DFT results

Calculations on the product complex of the gas-phase silylation Cu(iPr-amd) + SiH4 → Cu(SiH3) + HiPr-amd (singlet; HiPr-amd: N,N'-diisopropylacetamidine, iPr-amd: N,N'-diisopropylacetamidinate) with ωB97X-D3(BJ) yield an entropy difference ΔS vs. free reactants (298 K, 1 bar) of -136.5 J/(mol K) and a net Hirshfeld charge on the first reactant moiety of 0.28 e.